Calculated properties

compound  space group  case  method  remark  result
LaSb5O12  R-3m  Sb vacancy, site 6c at 0 0 0.35, in the growth that favours it most  r²SCAN with HSE06 band edges  -  formation energy with Fermi level at valence band top (charge +2) 3.37 eV; formation energy with Fermi level at valence band top (charge +1) 3.83 eV; formation energy with Fermi level at valence band top (charge 0) 4.95 eV; formation energy with Fermi level at valence band top (charge -1) 7.37 eV; formation energy with Fermi level at valence band top (charge -2) 9.91 eV; formation energy with Fermi level at valence band top (charge -3) 11.84 eV
terbium copper antimonide (Tb3Cu3Sb4)  I-43d  (110) surface plane, outermost layer a half layer of TbCu, subsurface Sb  DFT (r2SCAN)  4f levels left out  filled surface states above valence top 0.40 eV; tensile surface stress averaged over directions 0.5 N/m
N2H9InP2O8  Fdd2  neutral H vacancy, site 8a at 0 0 0.72, H-rich  DFT (r2SCAN)  -  unrelaxed formation energy 2.79 eV; change of net moment 1 μB
magnesium cadmium oxide (Mg2CdO3)  P-3m1  Al_{Mg} center, in the growth that favours it most  r²SCAN with HSE06 band edges  further charges may be stable  formation energy with Fermi level at valence band top (charge +1) -2.22 eV; formation energy with Fermi level at valence band top (charge 0) 1.40 eV
indium gallium antimonide (In3GaSb4)  P-43m  (100) surface plane, outermost layer a half layer of In, subsurface 2 Sb  r²SCAN+rVV10  -  outer atoms move out from slab middle (In) -1.37 Å
Bi2Ir2O7 pyrochlore  -  (100) surface plane, outermost layer a half layer of Bi2Ir2, subsurface O  DFT (r2SCAN)  -  surface energy 1.31 J/m2
copper chromium selenide (CuCrSe2)  R3m  (10-14) surface plane, outermost layer a half layer of Cu, subsurface CrSe  DFT (r2SCAN)  -  work function 5.10 eV
GeO  Pca2_1  Ga_{Ge} center, in the growth that favours it most  r²SCAN+rVV10 with HSE06 band edges  further charges may be stable  formation energy with Fermi level in mid gap 0.77 eV
C14H13N5O5  P-1  v_{H} center, site 2i at 0.32 0.48 0.48, in equilibrium with the phases into which the crystal would decompose  r²SCAN+rVV10 with HSE06 band edges  further charges may be stable  formation energy with Fermi level in mid gap 0.92 eV
Sr2O(CN2)  R-3m  Li on Sr's site  r²SCAN with HSE06 band edges  further charges may be stable  zero phonon line (electron capture at charge 0) 3.99 eV; relaxation energy (electron capture at charge 0) 0.78 eV; mean phonon energy (electron capture at charge 0) 51 meV; lower bound on the Huang Rhys factor (electron capture at charge 0) 15.3; classical barrier to nonradiative capture (electron capture at charge 0) 3.33 eV; emission peak if radiative (electron capture at charge 0) 3.21 eV
copper magnesium oxide (CuMg4O5)  I4/mmm  (101) surface plane, outermost layer a half layer of Cu, subsurface O  DFT (r2SCAN)  -  work function 4.98 eV
Ag2BiSbS4  Imma  -  DFT (r2SCAN)  -  formation energy -0.25 eV/atom